DFT results

Q: What does HSE06 at r2SCAN's lattice give for C on Si's site next to interstitial Li in alpha-quartz SiO2 [P3221] (charge -1, C1 symmetry, local vibrational mode: the highest of 3, mainly a stretch of O-C) (remark: its lab check passed, but had no case like this)?
A: The harm. freq. is 1346 cm^-1.

Task: estimate the HSE06 at r2SCAN's lattice result for a substitutional N impurity complexed with an O interstitial in elemental silicon-I (charge +1, Cs symmetry, local vibrational mode: the 2nd highest of 3).
Answer: harmonic wavenumber for a supercell of 64 lattice sites with single-k-point sampling 651 cm^-1

Q: What does RPBE at r2SCAN's lattice give for interstitial O in alpha-Al2O3 [R-3c] (charge 0, C2 symmetry, local vibrational mode: the only one, mainly a stretch of O-O) (remark: its lab check passed, but had no case like this)?
A: The harm. freq. is 968 cm^-1.

Task: estimate the r2SCAN+rVV10 result for the band of the Ge-H stretch of GeH bonded to three Ge (one mode per cell) at the reacting site before the step I* + H* → HI(g) (at facing atoms of two dimer rows (Ge-I and Ge-H)) on otherwise clean Ge(001)-2×1 (2.6 nm² cell).
Answer: harm. freq. 2084 cm^-1, anharmonic vibrational frequency in the Morse approximation 2003 cm^-1 and ν̃_harm with H replaced by ²H 1484 cm^-1

Q: What does HSE06-D3(BJ) give for the band of the antisymmetric deformation of CH3 bonded to Si (4 modes per cell) at the reacting site after the step N-H* + SiMe3Cl → N-SiMe2Cl* + CH4 on β-Si3N4(0001) with 6.0 NH2/nm² and 6.0 NH/nm² (in-plane cell area of 1.5 nm²) (remark: such values missed their lab check in r2SCAN+rVV10; the product may have lower forms)?
A: The intensity-weighted mean harmonic frequency is 1449 cm^-1.

Q: What does ωB97X-D3(BJ) give for gaseous VO2Br (name: bromodioxovanadium)?
A: The ω_harm (mode 1 of 6, numbered by increasing wavenumber) is 98 cm^-1, the ω_harm (mode 2 of 6, numbered by increasing wavenumber) is 165 cm^-1, the ω_harm (mode 3 of 6, numbered by increasing wavenumber) is 286 cm^-1, the ω_harm (mode 4 of 6, numbered by increasing wavenumber) is 465 cm^-1, the ω_harm (mode 5 of 6, numbered by increasing wavenumber) is 1122 cm^-1 and the ω_harm (mode 6 of 6, numbered by increasing wavenumber) is 1141 cm^-1.

Task: estimate the r2SCAN+rVV10 result for the band of the Ti-F stretch of F bonded to Ti (one mode per cell) on fluorinated anatase TiO2(101), with 5.2 terminal F and 5.2 bridging F per nm² (in-plane cell area of 1.2 nm²) (remark: such values missed their lab check in r2SCAN+rVV10; noisy force constants).
Answer: harm. freq. 790 cm^-1

Task: estimate the ωB97X-D3(BJ) result for gaseous AlH2Br⁻ (doublet, anion of: bromodihydridoaluminium).
Answer: ω_harm (mode 1 of 6, numbered by increasing wavenumber) 305 cm^-1, ω_harm (mode 2 of 6, numbered by increasing wavenumber) 497 cm^-1, ω_harm (mode 3 of 6, numbered by increasing wavenumber) 604 cm^-1, ω_harm (mode 4 of 6, numbered by increasing wavenumber) 746 cm^-1, ω_harm (mode 5 of 6, numbered by increasing wavenumber) 1729 cm^-1 and ω_harm (mode 6 of 6, numbered by increasing wavenumber) 1729 cm^-1

Task: estimate the RPBE at r2SCAN's lattice result for a C dopant on an O site complexed with a Ti dopant on a Zr site in monoclinic zirconium(IV) oxide [P2_1/c] (charge -2, at a 4-fold site of O, C1 symmetry, local vibrational mode: the only one, mainly a stretch of Ti-C) (remark: its lab check passed, but had no case like this; the structure may be metastable in r2SCAN).
Answer: harm. freq. 847 cm^-1

Q: What does DFT-r2SCAN give for interstitial C complexed with a H interstitial in 4H-carborundum (4H polytype, charge 0, Cs symmetry, local vibrational mode: the 6th highest of 7) (remark: may lie within the host's longitudinal optical band)?
A: The harm. freq. is 986 cm^-1 and the ω_harm (¹²C → ¹³C at the defect's C) is 966 cm^-1.

Task: estimate the rev-vdW-DF2 result for the band of the bend of NH bonded to C and Hf (mixed with the skeletal bend at OH bonded to two Hf; the lower in wavenumber of 2 such; one mode per cell) at the reacting site after the step OH* + aniline → NHPh* + H2O on hydroxylated monoclinic HfO2(-111) slab carrying 2.3 bridging and 2.3 terminal OH groups per square nanometer (in-plane cell area of 1.3 nm²) (remark: such values missed their lab check in r2SCAN+rVV10; the product may have lower forms; less sure, as it couples to atoms that were held).
Answer: harm. freq. 446 cm^-1

Q: What does ωB97X-D3(BJ) give for gaseous Mo(O)H (name: hydridooxomolybdenum)?
A: The ω_harm (mode 1 of 3, numbered by increasing wavenumber) is 570 cm^-1, the ω_harm (mode 2 of 3, numbered by increasing wavenumber) is 1052 cm^-1 and the ω_harm (mode 3 of 3, numbered by increasing wavenumber) is 1822 cm^-1.

Q: What does DFT-r2SCAN give for a H interstitial complexed with interstitial O in indium gallium zinc oxide (InGaZnO4) [P2/m] (Ga and Zn ordered in rows, charge +1, C1 symmetry, local vibrational mode: the 4th highest of 4, a bend or wag of H across its bond to O)?
A: The harm. freq. is 962 cm^-1, the harmonic LVM frequency ω after D-for-H substitution at the defect is 721 cm^-1 and the harmonic vibrational frequency with ¹⁸O substituted for ¹⁶O at the defect O atom is 952 cm^-1.

Task: estimate the rev-vdW-DF2 result for the band of the Mo-Cl stretch of Cl bonded to Mo (mixed with the skeletal bend at Mo bonded to Cl and three O; one mode per cell) at the reacting site after the step O-H* + MoO2Cl2 → O-MoO2Cl* + HCl on In2O3(111) (bixbyite, hydroxylated, 3.4 bridging OH/nm²) (in-plane cell area of 1.8 nm²) (remark: such values missed their lab check in r2SCAN+rVV10; the product may have lower forms).
Answer: harm. freq. 440 cm^-1

Task: estimate the r2SCAN+rVV10 result for the band of the antisymmetric O-H stretch of hydrogen-bonded OH2 bonded to Zn (4 modes per cell) on OH-covered wurtzite ZnO(10-10) with 3.0 terminal OH nm⁻², 3.0 bridging OH nm⁻² and 3.0 H2O nm⁻² (in-plane cell area of 1.3 nm²) (remark: such values missed their lab check in r2SCAN+rVV10).
Answer: intensity-weighted mean harmonic frequency 2974 cm^-1 and ν̃_harm with H replaced by ²H 2177 cm^-1

Task: estimate the ωB97X-D3(BJ) result for gaseous NbOF⁺ (doublet, cation of: fluorooxoniobium).
Answer: ω_harm (mode 1 of 3, numbered by increasing wavenumber) 228 cm^-1, ω_harm (mode 2 of 3, numbered by increasing wavenumber) 735 cm^-1 and ω_harm (mode 3 of 3, numbered by increasing wavenumber) 1139 cm^-1